At the r²SCAN level, ordered ZnS₀.₂₅Se₀.₇₅ (Cm) (-1% biaxial strain in the (001) plane) shows a lowest optical phonon at the zone centre (negative if imaginary) of 56.22 cm⁻¹, a mean electronic relative permittivity of 6.156 and a long-wavelength refractive index (mean over directions) of 2.481. At the PBEsol level, Co₂N (Pnnm) (+2.4% biaxial strain in the (001) plane) shows a lowest optical phonon at the zone centre (negative if imaginary) of 95.17 cm⁻¹. At the PET-OMat-S (machine-learned potential) level, Ir₄Ni (R-3m) (-3% biaxial strain in the (0001) plane) shows a lowest optical phonon at the zone centre (negative if imaginary) of 65.26 cm⁻¹. At the PBEsol level, ordered Zr₂Ge₀.₅Si₀.₅ (I422) shows a lowest optical phonon at the zone centre (negative if imaginary) of 137.5 cm⁻¹. According to MACE-MPA-0 (machine-learned potential), CdS (R3m) (+2.25% biaxial strain in the (0001) plane, other dimensions held) has a lowest optical phonon at the zone centre (negative if imaginary) of 29.12 cm⁻¹. According to MACE-MPA-0 (machine-learned potential), Mo2Ru4AgAl (R-3m) has a lowest optical phonon at the zone centre (negative if imaginary) of 96.65 cm⁻¹. According to HSE06, ReRhCoSi (F-43m) (on the lattice of MnRhCoSi) has a lowest optical phonon at the zone centre (negative if imaginary) of 224.4 cm⁻¹. At the MACE-MPA-0 (machine-learned potential) level, MnInNO (Pmc2₁) (remark: not the ground state) shows a lowest optical phonon at the zone centre (negative if imaginary) of 69.92 cm⁻¹. At the PBEsol level, SrSe (P63/mmc) shows a lowest optical phonon at the zone centre (negative if imaginary) of 79.59 cm⁻¹, a mean lattice thermal conductivity at 300 K of 6.226 W/(m K), a lattice thermal conductivity across the c axis at 300 K of 6.272 W/(m K), a lattice thermal conductivity along the c axis at 300 K of 6.136 W/(m K) and a mean lattice thermal conductivity at 300 K with a single isotope of each element of 6.436 W/(m K). At the rVV10 level, Hf₂TiSe₆ (R-3) (-1.5% biaxial strain in the (0001) plane) shows a lowest optical phonon at the zone centre (negative if imaginary) of 54.24 cm⁻¹. According to PBEsol, ordered LiBS₀.₅TeSe₀.₅ (C2) has a lowest optical phonon at the zone centre (negative if imaginary) of 83.81 cm⁻¹, a mean electronic relative permittivity of 7.333 and a long-wavelength refractive index (mean over directions) of 2.708. According to PET-OMAD-S (machine-learned potential), InGa₃Al₂N₆ (P-4m2) has a lowest optical phonon at the zone centre (negative if imaginary) of 87.93 cm⁻¹, a mean lattice thermal conductivity at 300 K of 62.33 W/(m K), a lattice thermal conductivity across the c axis at 300 K of 75.55 W/(m K), a lattice thermal conductivity along the c axis at 300 K of 35.89 W/(m K) and a mean lattice thermal conductivity at 300 K with a single isotope of each element of 65.31 W/(m K). At the MACE-MPA-0 (machine-learned potential) level, Mg2PtO4 (Cmmm) shows a lowest optical phonon at the zone centre (negative if imaginary) of 127.1 cm⁻¹. At the r2SCAN+D3(BJ) level, Sb₂Se₃ (P-3m1) shows a lowest optical phonon at the zone centre (negative if imaginary) of 51.41 cm⁻¹. At the optPBE-vdW level, Al₂GeTe (I-42d) shows a lowest optical phonon at the zone centre (negative if imaginary) of 71.89 cm⁻¹. According to r2SCAN+D3(BJ)-ATM, ordered In₀.₅Ga₀.₅BN₂ (Amm2) (+1.2% uniaxial strain along [010]) has a lowest optical phonon at the zone centre (negative if imaginary) of 115.3 cm⁻¹, a mean electronic relative permittivity of 5.894 and a long-wavelength refractive index (mean over directions) of 2.428.